DFT results

Crystal & Space group & System & Theory & Remark & Result \\
\hline
Mn5O8 & R-3m & double counting: following, kelvin: 600 & PBEsol+DMFT at 600 K & - & magnetic ions' share of the states at the poorer edge of the gap by DMFT, taken as 0 if there is no gap or a wide band sets it 53 % \\
ScMnGe & P-62m & - & PBEsol+DMFT at 600 K with a fixed double counting & - & magnetic ions' share of the states at the poorer edge of the gap by DMFT, taken as 0 if there is no gap or a wide band sets it 0.0 %; mean lasting moment of the Mn atoms by DMFT 3.1 μB \\
Cr3SeCl7 & P3m1 & u: 7.0, double counting: following, kelvin: 600 & PBEsol+DMFT at 600 K with U = 7 eV and no U on the anions & - & magnetic ions' share of the states at the poorer edge of the gap by DMFT, taken as 0 if there is no gap or a wide band sets it 55 % \\
V2SbP & Cmcm & double counting: fixed, kelvin: 600 & PBEsol+DMFT at 600 K with a fixed double counting & - & magnetic ions' share of the states at the poorer edge of the gap by DMFT, taken as 0 if there is no gap or a wide band sets it 0.0 % \\
Mn3Ir5P & P4/nmm & double counting: fixed, kelvin: 600 & PBEsol+DMFT at 600 K with a fixed double counting & - & magnetic ions' share of the states at the poorer edge of the gap by DMFT, taken as 0 if there is no gap or a wide band sets it 0.0 % \\
zinc blende CoO & - & double counting: following, kelvin: 600 & PBEsol+DMFT at 600 K & - & magnetic ions' share of the states at the poorer edge of the gap by DMFT, taken as 0 if there is no gap or a wide band sets it 0.0 % \\
CaFeB & P4/nmm & - & PBEsol+DMFT at 600 K with a fixed double counting & - & magnetic ions' share of the states at the poorer edge of the gap by DMFT, taken as 0 if there is no gap or a wide band sets it 0.0 % \\
O3-KCrO2 & - & u: 5.7, double counting: following, kelvin: 600 & PBEsol+DMFT at 600 K with U = 5.7 eV & - & magnetic ions' share of the states at the poorer edge of the gap by DMFT, taken as 0 if there is no gap or a wide band sets it 79 % \\
CrBr3 & R-3 & double counting: following, kelvin: 600 & PBEsol+DMFT at 600 K & - & magnetic ions' share of the states at the poorer edge of the gap by DMFT, taken as 0 if there is no gap or a wide band sets it 60 %; mean lasting moment of the Cr atoms by DMFT 3.1 μB \\
SrCoN & Cmcm & double counting: following, kelvin: 600 & PBEsol+DMFT at 600 K & - & magnetic ions' share of the states at the poorer edge of the gap by DMFT, taken as 0 if there is no gap or a wide band sets it 0.0 % \\
CaNi2Pb & P4mm & u: 7.5, j: 0.0, double counting: fixed, kelvin: 600 & PBEsol+DMFT at 600 K with U = 7.5 eV, J = 0 eV and a fixed double counting & - & magnetic ions' share of the states at the poorer edge of the gap by DMFT, taken as 0 if there is no gap or a wide band sets it 0.0 % \\
BaFe2O4 & Ama2 & double counting: following, kelvin: 600 & PBEsol+DMFT at 600 K & - & magnetic ions' share of the states at the poorer edge of the gap by DMFT, taken as 0 if there is no gap or a wide band sets it 43 % \\
LaCoH5 & Immm & double counting: fixed, kelvin: 600 & PBEsol+DMFT at 600 K with a fixed double counting & - & magnetic ions' share of the states at the poorer edge of the gap by DMFT, taken as 0 if there is no gap or a wide band sets it 0.0 % \\
MnAs2O4 & P21 & double counting: following, kelvin: 600 & PBEsol+DMFT at 600 K & - & magnetic ions' share of the states at the poorer edge of the gap by DMFT, taken as 0 if there is no gap or a wide band sets it 2 %; mean lasting moment of the Mn atoms by DMFT 4.8 μB \\
NdMnCoSiC & C2/m & double counting: fixed, kelvin: 600 & PBEsol+DMFT at 600 K with a fixed double counting & 4f levels left out & magnetic ions' share of the states at the poorer edge of the gap by DMFT, taken as 0 if there is no gap or a wide band sets it 0.0 % \\
orthorhombic NdMnO3 & - & double counting: following, kelvin: 600 & PBEsol+DMFT at 600 K & 4f levels left out & magnetic ions' share of the states at the poorer edge of the gap by DMFT, taken as 0 if there is no gap or a wide band sets it 0.0 % \\